Simulation summary

compound & space group & system & expt. & method & remark & specific surface energy [J m-2] \\
\hline
RbMnP & P4/nmm, No. 129 & (101)-oriented surface, slab thickness = 14.5 Å & - & DFT-LDA & doubtful: it includes the strain energy of another functional's geometry & 0.8 \\
Y$_6$CuSe$_3$S$_2$ & C2/m, No. 12 & (010)-oriented surface, slab thickness = 11.9 Å & - & PET-OMat-S (machine-learned potential) & - & 0.8 \\
Li$_2$O (lithium oxide) & Fm$\bar{3}$m, No. 225 & (311)-oriented surface, slab thickness = 9.7 Å & - & HSE & - & 1.6 \\
beta-boron oxide & - & (010)-oriented surface, slab thickness = 6.9 Å & B2O3 (phase not stated): mean surface energy = 0.096 J/m² (solid) & PET-OMAD-S (machine-learned potential) & - & 0.6 \\
ScTi$_3$In$_3$ & P6$_3$/m, No. 176 & (10$\bar{1}$1)-oriented surface, slab thickness = 7.8 Å & - & HSE & doubtful: it includes the strain energy of another functional's geometry & 1.5 \\
Ti$_3$CuZn$_2$ & P4/mmm, No. 123 & (110)-oriented surface, slab thickness = 3.9 Å & - & N12 & doubtful: it includes the strain energy of another functional's geometry & 1.9 \\
Mo2RhNi & Pmmm & (110) surface, 4.4 Å film & - & DFT-LDA & doubtful: it includes the strain energy of another functional's geometry & 2.7 \\
In$_2$BiTe & Cmcm, No. 63 & (001)-oriented surface, slab thickness = 9.2 Å & - & PET-OMat-S (machine-learned potential) & - & 0.2 \\
KAg$_2$SbSe$_4$ & I$\bar{4}$2m, No. 121 & (100)-oriented surface, slab thickness = 14.0 Å & - & HSE & doubtful: the cells may differ in a second way, such as a distortion that only some of them made, so their differences needn't come from the stated change & 0.1 \\
SrMgZnGe$_2$ & I$\bar{4}$m2, No. 119 & (100)-oriented surface, slab thickness = 6.6 Å & - & r²SCAN & - & 1.0 \\
InNiO$_3$ & Pnma, No. 62 & (001)-oriented surface, slab thickness = 10.2 Å & - & r2SCAN+rVV10 & - & 1.8 \\
Rb$_2$PdSSe & Cmc2$_1$, No. 36 & (100)-oriented surface, slab thickness = 3.7 Å & - & GGA-PBEsol & - & 0.5 \\
SrAu$_2$Sn$_2$ & P2$_1$/m, No. 11 & (010)-oriented surface, slab thickness = 6.9 Å & - & HSE & doubtful: it includes the strain energy of another functional's geometry & 0.7 \\
Ni$_5$As & C2/m, No. 12 & (110)-oriented surface, slab thickness = 12.2 Å & - & r²SCAN & - & 1.7 \\
Ti$_3$MoPt & Cmcm, No. 63 & (001)-oriented surface, slab thickness = 6.6 Å & - & DFT-LDA & doubtful: it includes the strain energy of another functional's geometry & 2.6 \\
Tb$_2$O$_2$Te (terbium oxytelluride) & I4/mmm, No. 139 & (101)-oriented surface, slab thickness = 3.7 Å & - & GGA-PBEsol & - & 0.8 \\